Simulation summary

r2SCAN+rVV10 predicts that non-crystalline Te-Se-Si (29 at.% Se and 9 at.% Si, balance Te) (remark: a learned potential made the glass; this method failed its lab check; its conductivities tend to be low) has an Allen-Feldman thermal conductivity at 100 K of 0.122 W/m-K, an Allen-Feldman thermal conductivity at 150 K of 0.126 W/m-K, an Allen-Feldman thermal conductivity at 200 K of 0.128 W/m-K, an Allen-Feldman thermal conductivity at 250 K of 0.129 W/m-K, an Allen-Feldman thermal conductivity at 400 K of 0.130 W/m-K and an Allen-Feldman thermal conductivity at 500 K of 0.130 W/m-K.